Computed values

amorphous InGaZnO_x (In/Ga/Zn molar ratio 1/4/1), Ga atom (neighbours O at 1.84, 1.88, 1.93, 1.94 and 2.17 Å; nearest metal Zn at 2.90 Å; 2.62 Å from the defect) at interstitial H (charge +1; as a hydroxyl; nearest metals Zn at 2.5 Å, Ga at 2.5 Å, Ga at 2.6 Å, Zn at 2.6 Å and Ga at 2.7 Å) by LAK on r2SCAN geometries (remark: such values missed their lab check; a learned potential made the glass; the sign means little, as η is near 1) → ⁷¹Ga quadrupole coupling constant (C_Q) -14.4 MHz, EFG asymmetry parameter η 1
amorphous In2O3, O atom (bonded to 4 In; 3.07 Å from the defect) at interstitial H (charge -1; as a hydroxyl; nearest metals In at 2.5 Å, In at 2.7 Å, In at 2.8 Å, In at 2.9 Å and In at 2.9 Å) by r2SCAN (remark: such values missed their lab check; a learned potential made the glass; it may ionize in a larger cell; metals trap two of the electrons, and in HSE06 such forms are almost never as stable as charge +1; includes a lasting rearrangement of the glass) → ¹⁷O C_Q 4.60 MHz, EFG asymmetry parameter η 0.67
4H-SiC (P63mc), Cu on Si's site, 4H polytype, hexagonal (h) Si site, charge -2, 1 unpaired electron, no free-carrier scattering, 1e20 defects/cm³, averaged over directions by PBEsol (partly with r2SCAN force constants) + T-matrix and Boltzmann transport (remark: the same calculation in r2SCAN missed its lab check on dopants that give free carriers; the defect's scattering is probably a little low; leaves out scattering by the defect's spin or reorientation; rough, as its electronic state depends on the k-points; sensitive to a small gap between the defect's levels) → κph at T = 200 K 222 W m-1 K-1, κph at T = 400 K 106 W m-1 K-1, κph at T = 600 K 74.9 W m-1 K-1
gas-phase protolysis Ru(acac)2(CO)2 + H2O2 → Ru(acac)(OOH)(CO)2 + Hacac, Hacac: acetylacetone (enol), acac: acetylacetonate by PW6B95-D3(BJ)//ωB97X-D3(BJ) (remark: the same calculation in ωB97M-V missed its lab check on activation energies; the saddle lies below the separated products; part of the path wasn't followed, so the barrier may be higher) → ΔH‡ (298 K, singlet path, vs. separated reactants) 28.6 kJ mol⁻¹
p(2×1)-O/Mo(110) (0.5 ML, threefold hollow), C atom (bonded to 3 H and N; one of 8 alike) of intact adsorbed Zr(NMe2)4, areal coverage of 0.89 per square nanometer by PBEsol ΔSCF on r2SCAN+rVV10 geometries (remark: not checked against measurements; partly dissociated, with a bond stretched by over 18%) → core-level C 1s binding-energy shift (relative to C bonded to 3 H and N in gaseous Zr(NMe2)4, a mean over 8 such atoms, after adding the adsorbate-free surface's work function) -0.51 eV
ZrO2:Mg,W (6.25 and 6.25 cat%, respectively) in the monoclinic P21/c phase, stress-free, Zr28Mg2W2O64 SQS supercell, one configuration by r2SCAN (remark: not checked against measurements) → energy relative to the polar orthorhombic Pca2_1 phase -43.5 meV per formula unit
adsorbed HCOOH → adsorbed COOH + adsorbed H on Ru(10-15) bearing 2.4 Me-amd ligands per nm², 1.69 nm² cell, Me-amd: N,N'-dimethylacetamidinate by RPBE//rev-vdW-DF2 (remark: any barrier to entering the layer is left out; no saddle, as the path falls straight to the products) → apparent activation energy along the proposed path, relative to the reactant in the gas phase 0.49 eV
(111) face of bare iridium, ordered monolayer of the phosphonic acid C12H11O3P (R-PO(OH)2 → RPO3H* + ½ H2, R = biphenyl-4-yl), coverage 4.49 molecules nm⁻², 2 per surface cell by optB88-vdW on rev-vdW-DF2 geometries (remark: not checked against measurements; noisy by about 0.05 eV) → φ (uncoated substrate) 5.77 eV
α-cristobalite SiO2(101) surface with 4.9 single silanol groups per nm², band of the wag of CH2 bonded to two C (mixed with the twist of CH2 bonded to two C; 4 modes per cell) at the reacting site after the step O-H* + Ir(EtCp)(cod) → O-Ir(cod)* + EtCpH (cod = 1,5-cyclooctadiene), cell area 1.6 nm² by PBEsol (remark: such values missed their lab check in r2SCAN+rVV10; another conformer than in r2SCAN+rVV10; the product may have lower forms) → harmonic freq. (intensity-weighted avg.) 1286 1/cm
a single Rh adatom on Au(100) by r2SCAN+rVV10 (remark: this method missed its lab check on metal adatoms; functionals disagree on its spin; one such structure, met by chance) → adsorption energy from the free atom, once it has entered or rearranged the surface -4.438 eV
BHCl2_ads on rhodium (100) by detailed balance with unit sticking on rev-vdW-DF2 (remark: this method missed its lab check on binding energies) → log10(k_des/s⁻¹) at 200 °C -4.1, log10(k_des/s⁻¹) at 300 °C -0.5, log10(k_des/s⁻¹) at 400 °C 1.9
Al-substituted polar orthorhombic Hf0.5Zr0.5O2 with Al on 6.25% of cation sites and 1.56% of the O sites vacant to compensate it, (001) film with εxx = εyy = +1% in the film plane, one Hf15Zr15Al2O63 SQS supercell, homogeneous reversal, former spacer layers carrying the polarization afterwards and former polar layers acting as spacers by r2SCAN+rVV10 (remark: not checked against measurements) → ferroelectric switching barrier 22.9 meV per formula unit, ΔE(reversed − initial), same dopant site occupancy 17.2 meV per formula unit, spontaneous polarization Ps (half the switched charge along c) 38.5 μC/cm²